DFT results

formula & space group & case & method & remark & result \\
\hline
tetragonal ScCuIn$_{2}$ & I4/mmm & - & DFT-r2SCAN & - & incompressibility 81 GPa \\
cubic ScIn$_{7}$Al$_{24}$P$_{32}$ & P-43m & - & HSE06 with spin-orbit coupling & - & Rashba contribution to the spin texture at the conduction band edge (HSE06) 0.00 %; ΔE$_{valley}$ (VBM, HSE06) 0.000 meV; difference between the minimum direct gap and the fundamental gap (HSE06+SOC) 0.00 eV \\
Ca6PbO8 & Fm-3m & (210) surface & DFT-r2SCAN & - & specific surface energy 1.19 J/m^2 \\
monoclinic SbTeSe$_{4}$(0 0 1) & P2/m & - & optB88-vdW & - & work function φ 5.63 eV \\
Cu3Ti-type Cu$_{3}$Sn & - & Zn in an interstitial position & DFT-r2SCAN & with the framework broken & interstitial zinc binding energy -1.88 eV \\
Mg2Ni4C & I41/amd & (001) surface, no spin & DFT-r2SCAN & - & specific surface energy 1.48 J/m^2 \\
trigonal FeGaTeO$_{6}$ & P-31c & - & DFT-r2SCAN & - & heat of formation -1.47 eV atom⁻¹ \\
YZrGe & P4/nmm & - & r2SCAN+rVV10 & - & magnetization M 0.00 Bohr magnetons per atom \\
orthorhombic Ce$_{2}$ThO$_{6}$ & Immm & - & derived from HSE06, and from the study of self-trapping (r2SCAN, with the carrier's self-interaction removed) & - & calculated bandgap minus the depth of the self-trapped hole (STH) level 2.76 eV \\
chalcopyrite copper indium sulfide & - & - & the study of doping limits (r2SCAN+rVV10, against HSE06's band edges) & - & E$_{F}$ − E$_{V}$ at the p-type doping limit -0.19 eV; E$_{CBM}$ − E$_{pin}$ for n-type doping -0.20 eV \\
Sb3AsS6 & Pmc21 & temperature: 300, carriers: electrons, doping: 19 & r2SCAN's bands with HSE06's correction to the gap (with spin-orbit coupling) & - & calculated SOC-corrected band gap 1.43 eV \\
orthorhombic MgZn$_{4}$O$_{5}$ & Cmc2$_{1}$ & - & DFT-r2SCAN & - & heat of formation -1.88 eV atom⁻¹ \\
Cu5Au4Al & P4/m & (121) surface & DFT-r2SCAN & - & specific surface energy 1.16 J/m^2 \\
tetragonal Sc$_{4}$Rh$_{3}$Cu & P4/mmm & - & DFT-r2SCAN & - & Wulff shape elongation 1; flatness of the equilibrium crystal shape 1.07; area-averaged γ of the equilibrium crystal shape (ECS) 1.67 J/m^2; formation energy at a particle size of 5 nm -0.647 eV atom⁻¹; sphericity of the Wulff shape 0.94 \\
tetragonal Fe$_{3}$CoAl$_{4}$ & P4/mmm & - & DFT-PBEsol & - & heat of formation -0.41 eV atom⁻¹ \\
Ti5Al3 & I4/mcm & - & DFT-r2SCAN & - & volumetric mass density 3.96 g cm⁻³; energy of cohesion 4.61 eV atom⁻¹; DOS at E$_{F}$ 0.626 per eV per atom \\
orthorhombic rubidium peroxide & Immm & - & a learned potential, on slabs that it relaxed and DFT didn't & - & ⟨γ⟩_Wulff (MLIP-relaxed slabs, not DFT-relaxed) 0.25 J/m^2; relative area of the predominant {hkl} family on the equilibrium crystal shape (ECS), from MLIP-optimized slabs without DFT reoptimization 72 %; Wulff shape flatness (MLIP-relaxed slabs, no DFT relaxation) 1.05; Wulff shape elongation (MLIP-relaxed slabs, no DFT relaxation) 1.66; ECS sphericity from MLFF-relaxed slabs without DFT relaxation 0.81 \\
orthorhombic Hg$_{4}$TeSe$_{3}$ & Pmm2 & - & r2SCAN+rVV10 & - & magnetization M 0.00 Bohr magnetons per atom \\
monoclinic Pb$_{2}$BiAsTe$_{2}$ & C2/c & neutral vacant Te site & r2SCAN+rVV10 & - & vacancy-induced change in total magnetic moment 0.00 μ_B \\
PdGa2 & Fm-3m & - & DFT-r2SCAN & - & surface energy γ of the (001) face with its energetically favored termination 0.917 J/m^2 \\
Bi8In4Nb3TcO28 & P1 & - & DFT-r2SCAN & the magnetic order is undecided & maximum local magnetic moment 0.94 μ_B; magnetic polarization J 0.04 T; energy change from FM to the most stable non-FM ordering 0.0 meV per magnetic atom \\
tetragonal Pd$_{3}$Pt$_{2}$(1 0 5) & I4/mmm & - & DFT-PBEsol & - & work function φ 5.55 eV \\
MnP-type vanadium arsenide & - & NM calculation & DFT-r2SCAN & - & average volume per atom 15.2 Å³ per atom \\
tetragonal CoSi$_{4}$ & I4/mmm & - & DFT-PBEsol & - & incompressibility 154 GPa \\